First-principles data

r2SCAN+rVV10 run on CdGa2Po4 in I-4 finished: electron effective mass = 0.06 m_e
r2SCAN+U run on Ac2CoSnO6 in C2/m finished: electron effective mass = 1.30 m_e